{"compound": "NaUO4", "space_group": "R-3m", "system": "+3.6% biaxial strain in the (0001) plane, other dimensions held", "method": "r2SCAN+SOC", "density of states within about 0.2 eV of the Fermi level [states/eV per atom]": 0.268, "energy relative to the unstrained cell [meV/atom]": 33.14, "mean in-plane stress, positive in tension [GPa]": 10.02}
{"compound": "Heusler InMnAu2", "method": "r2SCAN+SOC", "density of states within about 0.2 eV of the Fermi level [states/eV per atom]": 0.336, "largest spin moment on one atom [μB]": 4.122, "largest orbital moment on one atom, in size [μB]": 0.013}
{"compound": "trigonal CoAuSn2", "space_group": "P-3m1, no. 164", "method": "DFT-r2SCAN", "density of states within about 0.2 eV of the Fermi level [states/eV per atom]": 0.521, "mean Fermi velocity [10⁵ m/s]": 6.754}
{"compound": "NaCu2LaAs2", "space_group": "P-3m1", "method": "DFT-r2SCAN", "density of states within about 0.2 eV of the Fermi level [states/eV per atom]": 0.089}
{"compound": "orthorhombic Sc2PSe", "space_group": "Pmmn, no. 59", "system": "on the lattice of Sc2AsSe", "method": "TPSS", "density of states within about 0.2 eV of the Fermi level [states/eV per atom]": 0.361}
{"compound": "Ca2In", "space_group": "Cmcm", "method": "PBEsol+D3(BJ)", "remark": "doubtful: the cell's symmetry or starting geometry may have kept it from a lower structure", "density of states within about 0.2 eV of the Fermi level [states/eV per atom]": 0.763}
{"compound": "tetragonal Ag2Ir5", "space_group": "I4/mmm, no. 139", "method": "DFT-PBEsol", "density of states within about 0.2 eV of the Fermi level [states/eV per atom]": 0.792, "shear modulus (Hill average) [GPa]": 127.8, "Young's modulus (Hill average) [GPa]": 329.2, "elastic constant C11 [GPa]": 530.8, "elastic constant C12 [GPa]": 130.7, "elastic constant C13 [GPa]": 175.4}
{"compound": "Pt2Mo-type VNi2", "space_group": "Immm, no. 71", "system": "+3.6% biaxial strain in the (001) plane, other dimensions held", "method": "optB86b-vdW", "density of states within about 0.2 eV of the Fermi level [states/eV per atom]": 0.977, "mean Fermi velocity [10⁵ m/s]": 3.181}
{"compound": "trigonal Ni6N", "space_group": "P-31m, no. 162", "method": "DFT-HSE06", "density of states within about 0.2 eV of the Fermi level [states/eV per atom]": 0.397}
{"compound": "Co3CuNi4", "space_group": "P2/m", "method": "DFT-PBEsol", "density of states within about 0.2 eV of the Fermi level [states/eV per atom]": 1.084, "spin polarisation near the Fermi level [%]": -72.38, "largest spin moment on one atom [μB]": 1.696}
{"compound": "hexagonal PdTiNi2Ge2", "space_group": "P-6m2, no. 187", "system": "on the lattice of PdCoNi2Ge2", "method": "DFT-PBEsol", "density of states within about 0.2 eV of the Fermi level [states/eV per atom]": 0.668}
{"compound": "monoclinic AlAsS2", "space_group": "P2/c, no. 13", "system": "at 1.5 GPa", "method": "DFT (LDA)", "density of states within about 0.2 eV of the Fermi level [states/eV per atom]": 0.163}
{"compound": "trigonal Hf2Zr2CN3", "space_group": "P3m1, no. 156", "system": "+3% biaxial strain in the (0001) plane, other dimensions held", "method": "optB88-vdW", "density of states within about 0.2 eV of the Fermi level [states/eV per atom]": 0.261}
{"compound": "orthorhombic LaSc3As4", "space_group": "Cmmm, no. 65", "method": "DFT-HSE06", "density of states within about 0.2 eV of the Fermi level [states/eV per atom]": 0.067}
{"compound": "Ir7Hg", "space_group": "Fm-3m", "method": "DFT-PBEsol", "remark": "doubtful", "density of states within about 0.2 eV of the Fermi level [states/eV per atom]": 1.043}
{"compound": "gamma′-tetracobalt nitride", "method": "DFT-r2SCAN", "density of states within about 0.2 eV of the Fermi level [states/eV per atom]": 0.998, "spin polarisation near the Fermi level [%]": -80.43, "shear modulus (Hill average) [GPa]": 69.97, "Young's modulus (Hill average) [GPa]": 190.7, "elastic constant C11 [GPa]": 428.1, "elastic constant C12 [GPa]": 132.8}
{"compound": "monoclinic Co3Ni2Si5", "space_group": "C2/m, no. 12", "method": "DFT-PBEsol", "density of states within about 0.2 eV of the Fermi level [states/eV per atom]": 0.508}
{"compound": "gamma-titanium aluminide", "space_group": "P4/mmm, no. 123", "system": "+3% shear strain between [110] and [001]", "method": "DFT (LDA)", "density of states within about 0.2 eV of the Fermi level [states/eV per atom]": 0.920, "mean Fermi velocity [10⁵ m/s]": 3.647, "energy relative to the unstrained cell [meV/atom]": 5.390, "shear stress [GPa]": 3.747}
{"compound": "Mg2Zr2NiPdIn2", "space_group": "P-4m2", "method": "DFT-r2SCAN", "density of states within about 0.2 eV of the Fermi level [states/eV per atom]": 0.395}
{"compound": "hexagonal TaSnSe2", "space_group": "P6_3/mmc, no. 194", "method": "AM05", "density of states within about 0.2 eV of the Fermi level [states/eV per atom]": 0.358}
{"compound": "monoclinic MoPtCo", "space_group": "P2_1/m, no. 11", "method": "DFT (LDA)", "density of states within about 0.2 eV of the Fermi level [states/eV per atom]": 0.981, "spin polarisation near the Fermi level [%]": -12.75, "largest spin moment on one atom [μB]": 0.352}
{"compound": "hexagonal TiVIr6", "space_group": "P-6m2, no. 187", "method": "DFT-r2SCAN", "density of states within about 0.2 eV of the Fermi level [states/eV per atom]": 0.530, "shear modulus (Hill average) [GPa]": 187.4, "Young's modulus (Hill average) [GPa]": 472.9, "elastic constant C11 [GPa]": 609.5, "elastic constant C12 [GPa]": 191.3, "elastic constant C13 [GPa]": 182.3}
{"compound": "orthorhombic ordered Ge0.5Si3.5C", "space_group": "Imm2, no. 44", "system": "at 6 GPa", "method": "DFT (LDA)", "density of states within about 0.2 eV of the Fermi level [states/eV per atom]": 0.224}
{"compound": "tetragonal Mg2Sc2Ta", "space_group": "I4/mmm, no. 139", "method": "DFT-PBEsol", "density of states within about 0.2 eV of the Fermi level [states/eV per atom]": 1.023}